Calculated properties

Q: What does DD-PBE0 on HSE06 geometries give for Ti on the Hf site next to a missing O atom in o-HfO2 (Pca21, no. 29) (charge +1, spin 1/2, on the O site with 4 Hf at a mean 2.18 Å, about C1 symmetry, nucleus: O with 2 Hf at 2.05 to 2.09 Å and 1 Ti at 2.14 Å, 2.14 Å from the atom with the most spin) (remark: the electron may be partly the host's own)?
A: The isotropic ¹⁷O hyperfine constant A_iso is 1.50 MHz, the uniaxial hyperfine constant b of the oxygen-17 nucleus (A∥ = a + 2b) is -2.46 MHz, the ¹⁷O quadrupole coupling constant is 2.61 MHz and the integrated spin magnetization in the atom's Voronoi volume is 0.024 electrons.

Task: estimate the rev-vdW-DF2 result for the reaction Hf(CH3)2Cp2* → Hf(cyclo[CCHCHCHCH])(CH3)2(Cp)* + H* on Si-terminated HfSi(210) (axes b < c < a).
Answer: dTS(C-H), breaking bond 1.61 Å, magnitude of the TS imaginary frequency with the slab atoms held fixed 1037 cm-1, net Bader charge of the adsorbate at the transition state -0.68 e and E_ZPE(TS) − E_ZPE(IS) -0.20 eV

Q: What does DFT (r2SCAN) give for an In atom (bonded to 5 O; 3.03 Å from the defect) at an O vacancy holding one H (charge +1; as H on metal; the missing O was bonded to 3 In and 1 Ga; nearest metals In at 2.5 Å, In at 2.5 Å, In at 2.7 Å, Ga at 2.7 Å and In at 3.0 Å) in non-crystalline In-Ga oxide of metal composition In:Ga = 1:1 (remark: not checked against measurements; a learned potential made the glass; includes a lasting rearrangement of the glass; without the cell's charged background, about 0.2 eV higher per unit of positive charge; with the core hole its sign may differ)?
A: The ΔEB(In 1s, initial state) with respect to the pristine-film In average is -0.40 eV and the initial-state In 1s core-level binding energy shift relative to the same atom in the defect-free structure is -0.27 eV.

Task: estimate the r2SCAN+rVV10 result for BaZrO3 (perovskite, 8 f.u.) with 1 La-for-Ba and 1 Na-for-Ba substitutions (most stable ordering identified (P-4m2), optimized at zero stress) (remark: not checked against measurements).
Answer: mean bond distance around Zr 2.100 Å, d_min of Zr bonds 2.084 Å, Zr effective coordination number 6, max. Zr displacement from ideal site 0.03 Å and max. O displacement from ideal site 0.34 Å

Task: estimate the r2SCAN ΔSCF result for non-crystalline Ga-Zn oxide of metal composition Ga:Zn = 2:1 (undefected host, quenched structure no. 8) (remark: such values missed their lab check; a learned potential made the glass).
Answer: change in the site-averaged binding-energy spacing ΔEB(O 1s − Ga 2p) on going from crystalline β-Ga2O3 to the sample -0.06 eV and change in the mean O 1s − Zn 2p binding energy difference relative to crystalline ZnO -0.04 eV

Task: estimate the r2SCAN+rVV10//rev-vdW-DF2 result for HCOOH* dissociation into HCOO* + H* on the Rh(111) surface at an acac coverage of 1.3 nm⁻² (1.57 nm² cell, acac: acetylacetonate) (remark: not checked against measurements; the slab's lower magnetic state isn't used).
Answer: reaction energy with each species adsorbed separately -0.81 eV

Q: What does r2SCAN+rVV10 give for polar orthorhombic ZrO2 (space group 29) with cation-site La at 6.25% and compensating O vacancies on 1.56% of the O sublattice (0% biaxial strain relative to the polar phase's (111) plane, lowest-energy orientation for this phase, one Zr30La2O63 SQS cell)?
A: The volume per cation site is 34.59 Å³ and the (σxx + σyy)/2 with z along the plane normal, tensile positive is 0.1 GPa.

Q: What does r2SCAN on HSE06 geometries give for F on the O site next to Sc on the Mg site in periclase (MgO) (charge 0, spin 1, about Cs symmetry, nucleus: Mg with 5 O at 2.03 to 2.14 Å, 2.93 Å from the atom with the most spin, mean of 2 alike) (remark: the ground state is unsure)?
A: The magnesium-25 quadrupole coupling constant eQV_zz/h is -3.35 MHz and the integrated spin magnetization in the atom's Voronoi volume is 0.177 electrons.

Task: estimate the LAK on r2SCAN geometries result for a Zn atom (bonded to 4 O; 2.86 Å from the defect) at an O vacancy (charge +2; the missing O was bonded to 2 Ga and 1 Zn; nearest metals Zn at 2.1 Å, Ga at 2.4 Å, Zn at 2.9 Å, Ga at 2.9 Å and In at 3.1 Å) in amorphous-phase InGaZnO4 (remark: such values missed their lab check; a learned potential made the glass).
Answer: nuclear quadrupole coupling constant C_Q of ⁶⁷Zn -15.1 MHz

Task: estimate the r2SCAN+rVV10 on r2SCAN geometries result for Mo_i in amorphous TiSi2O6 (most stable site in each amorphous cell, cell-averaged) (remark: not checked against measurements; a learned potential made the glass; charge or spin leaves the guest in some cells; an electronic state is unsure).
Answer: (0/1+) thermodynamic transition level above the valence band edge 3.14 eV

Q: What does DFT (r2SCAN) give for N on the Si site near the interface of Si4O5N2 on Si(001) (2.1 Å from interface 1 on the Si side) (remark: one site in one model; includes a wider rearrangement of the stack; the same calculation in HSE06 missed its lab check)?
A: The (+1/0) charge transition level above the Si VBM is 0.70 eV.

Task: estimate the rev-vdW-DF2 result for the reaction Sc(MeCp)2* → Sc(MeCp)* + (MeCp)* on Sc/Si-terminated ScSi(010) (axes c < a < b) (remark: this method puts whole depositions too far uphill).
Answer: reaction energy with each species adsorbed separately 0.76 eV

Q: What does RPBE on r2SCAN geometries give for vacancy-assisted Cd migration in VN (P-6m2, no. 187) (substitutional on the N site, paired with a N vacancy, chemical potentials limited by the elemental phases or spontaneous vacancy formation, competing compounds neglected) (remark: the same calculation in r2SCAN missed its lab check; a structure wasn't relaxed in its final electronic state; an upper bound; diffusion in real samples may be far faster)?
A: The activation energy of diffusion with equilibrium vacancies, V-rich is 3.13 eV and the activation energy of diffusion with equilibrium vacancies, N-rich is 5.07 eV.

Q: What does DD-PBE0 give for interstitial H in amorphous In-Ga-Zn oxide (In:Ga:Zn = 5:1:3) (remark: a learned potential made the glass; the activation energy is too high, to judge by measurements)?
A: The σEm,LR over samples, from the deepest site, q = +1 is 0.18 eV.

Q: What does HSE06 ΔSCF on r2SCAN geometries give for an O atom (neighbours Ga at 1.86 Å (which has 4 O), In at 2.03 Å (4 O), Zn at 2.07 Å (4 O); 2.88 Å from the defect) at an O vacancy (charge +2; the missing O was bonded to 4 In; nearest metals In at 2.2 Å, In at 2.5 Å, In at 2.6 Å, In at 2.7 Å and In at 3.1 Å) in non-crystalline In–Ga–Zn oxide with [In]:[Ga]:[Zn] = 3:1:1 (remark: not checked against measurements; a learned potential made the glass; without the cell's charged background, about 0.2 eV higher per unit of positive charge)?
A: The EB(O 1s) − ⟨EB(O 1s, defect-free film)⟩ is 0.78 eV.

Task: estimate the r2SCAN+rVV10 on r2SCAN geometries result for an interstitial Ge in organosilicate glass (SiCOH) where methyl groups number one-third of the Si atoms (charge state q = 0, arithmetic mean over cells) (remark: not checked against measurements; the glass is a bond-switching model).
Answer: barrier to diffuse 10 Å from its lowest-energy site 2.71 eV

Q: What does RPBE at r2SCAN's lattice give for Sb on the Si site next to a F interstitial defect in zinc-blende SiGe (F-43m, no. 216) (an ordered alloy, charge 0, Cs symmetry, local vibrational mode: the 3rd highest of 5 found about its light atoms, in a phonon gap) (remark: its lab check passed, but had no case like this; the defect has a further local mode, which wasn't calculated)?
A: The harmonic vibrational frequency (64-site supercell, single k-point) is 270 cm-1.

Q: What does RPBE//rev-vdW-DF2 give for the reaction Ni(iPr-dad)2* → Ni(iPr-dad)* + iPr-dad* on Ni/Si-terminated NiSi(111) precovered with 7.8 Ni per nm² (1.54 nm² cell, iPr-dad: 1,4-diisopropyl-1,4-diazabutadiene) (remark: DFT didn't follow the whole path)?
A: The Ea from the adsorbed reactant is 1.27 eV and the transition-state energy relative to the gas-phase reactant is 1.05 eV.

Task: estimate the result of a mean-field microkinetic model on rev-vdW-DF2 (worse than guessing on published processes) for thermal ALD of Cu on Cu(111) from [Cu(Me-amd)]2, then NH3, then H2 (doses: 10 Pa for 2 s then 100 Pa for 10 s then 100 Pa for 10 s, with 5 s purges, Me-amd: N,N'-dimethylacetamidinate) (remark: this model missed its lab check; the precursor already loosens a ligand as it lands; the model has no sink for the precursor's carbon, so any that stays limits growth; unlimited, CVD-like growth from an endless supply of gas, with solid C favoured).
Answer: net number of Cu atoms deposited per unit area per cycle at 400 °C 240000 atoms/nm²

Task: estimate the G0W0@ωB97X-D3(BJ)//ωB97X-D3(BJ) result for gaseous IrCl3Br (name: bromotrichloroiridium) (remark: not checked against measurements; a ground state's spin is unsure).
Answer: ionisation energy of occupied level 13, counted from the highest, degenerate levels grouped 12.6 eV, ionisation energy of occupied level 14, counted from the highest, degenerate levels grouped 12.9 eV, ionisation energy of occupied level 15, counted from the highest, degenerate levels grouped 12.9 eV, ionisation energy of occupied level 16, counted from the highest, degenerate levels grouped 13.3 eV, ionisation energy of occupied level 17, counted from the highest, degenerate levels grouped 13.3 eV and ionisation energy of occupied level 18, counted from the highest, degenerate levels grouped 14.2 eV

Task: estimate the hybrid DFT (HSE06) result for Ti on Hf's site next to a vacancy of Si in HfSiO4 (I41/amd) (in its lowest form at each charge) (remark: not checked against measurements).
Answer: defect relaxation volume in charge state -3 at EF = E_VBM 7.4 Å³ and relaxation volume of the defect with charge -3, electron chemical potential at the CBM -4.5 Å³

Q: What does LDA on PBEsol geometries give for Al randomly substituted for Si in TiSi2 (Fddd, no. 70) (9% of Si sites, equivalent to 6.2 per 100 total lattice sites)?
A: The g(EF), electronic density of states per atom at the Fermi level is 0.44 states/(eV atom).

Task: estimate the RPA@PBEsol//r2SCAN+rVV10 result for the reaction HF(g) → HF(surface, split or whole) on initially bare α-Al2O3(1-102), after adsorbing 12.3 HF per nm² (1.22 nm² cell) (remark: not checked against measurements; a rebuilt layer, which a real surface needn't reach).
Answer: coverage-averaged reaction energy, 0 → this coverage -1.59 eV

Q: What does DFT (r2SCAN) give for an O atom (bonded to 1 In and 2 Ga; 2.47 Å from the defect) at an O vacancy holding one H (charge +1; as H on metal; the missing O was bonded to 1 In and 3 Ga; nearest metals Ga at 1.9 Å, Ga at 2.1 Å, Ga at 2.5 Å, In at 2.5 Å and Ga at 3.2 Å) in amorphous In-Ga-Zn oxide (In:Ga:Zn = 1:4:1) (remark: such values missed their lab check; a learned potential made the glass)?
A: The ¹⁷O quadrupolar coupling constant C_Q is 5.57 MHz and the quadrupole asymmetry parameter η is 0.39.